When MoZr$_{2}$N (No. 71) is calculated with DFT-PBEsol, the E$_{f}$ is -0.75 eV per atom.

We ran PET-MAD-S 1.6+D3(BJ) (machine-learned potential) on NO2 (Im-3) (at 1 GPa) and found that its lowest zone-center optical phonon frequency (negative if imaginary) is 67.55 cm^-1.

When ZrNb$_{2}$CN$_{2}$ (No. 139) is calculated with DFT-PBEsol, the E$_{f}$ is -1.14 eV per atom.

When AgAlSn (No. 216) is calculated with optPBE-vdW, the average DOS within approximately ±0.2 eV of the Fermi level is 0.380 states/eV per atom, the average v$_{F}$ is 10.82 10⁵ m/s, the Drude plasma energy ħω_p averaged over directions is 7.246 eV and the ρ × λ (directional average) is 10.70 10⁻¹⁶ Ω m².

When Mg4RhPd2Au (R-3m) (-1% uniaxial strain along [0001]) is calculated with r2SCAN+SOC, the volume is 15.7 Å³/atom.

When MoPd6Zn (P4/mmm) is calculated with DFT-PBEsol, the E$_{f}$ is -0.25 eV per atom.

When CaMg$_{2}$AsSb (No. 156) is calculated with DFT-HSE06 (remark: doubtful: it includes the strain energy of another functional's geometry), the E$_{f}$ is -0.94 eV per atom.

We ran DFT-HSE06 on Al$_{2}$Se$_{5}$ (No. 87) (uniaxially strained by +1% along [100]) and found that its calculated band gap E$_{g}$ is 2.33 eV.